silanol-terminated SiO2(101) in the α-cristobalite structure, α_OH = 4.9 OH/nm² (single silanols only), reaction O-SiH(NMe2)2* + O3 → O-SiH(NMe2)(NMeCH2-OOOH)* (oxidant's insertion; following O-H* + SiH(NMe2)3 → O-SiH(NMe2)2* + HNMe2; the grafted Si is bonded to one O of the surface), 1.63 nm² slab cell by HSE06-D3(BJ)//r2SCAN+rVV10 with a ωB97M-V cluster correction (remark: not checked against measurements; a higher saddle may lie on the way; one determinant describes ozone poorly; the saddle covers only a later part of the step; the saddle covers only part of the step; the saddle may be that of another motion) => barrier for the reverse reaction 0.97 eV
gas-phase reaction BBr2I + HI → BBrI2 + HBr by ωB97X-D3(BJ) => entropy of reaction at 298 K and 1 bar -0.2 J/(mol K), change in zero-point energy on reaction 0.9 kJ mol⁻¹
HfSiO4 in I41/amd, Al on Si's site next to Si on Hf's site, charge 0, spin 1/2, about C1 symmetry, nucleus: O with 2 Si at 1.64 to 1.93 Å and 1 Hf at 2.19 Å, 2.48 Å from the atom with the most spin by r2SCAN on HSE06 geometries (remark: a lower, rearranged state exists; in a test radical the isotropic part was over 25% off the all-electron value) => isotropic ¹⁷O HFCC -10.8 MHz, anisotropic ¹⁷O hyperfine coupling constant b (A∥ = a + 2b) -2.86 MHz
HF attack on a WO2(OH)-OWO2OH cluster representing WO3 with W–O bond rupture in aqueous medium, with 2 more explicit water molecules and 1 mol dm⁻³ etchant, entering group attaches to the metal first, not the most favourable route found by PBE0-D3(BJ)/SMD//B3LYP-D4 (remark: this method missed its lab check; the vibrations don't confirm a saddle; the metal has fewer neighbors than in many solids, so may react far more easily than its film; the metal may hold too few waters; ωB97M-V's barriers on metals are below measured ones; forms with a further bridge, which can be much lower, were left out) => activation free energy at 25 °C (largest rise from the reactants or any earlier minimum) 50.9 kJ mol⁻¹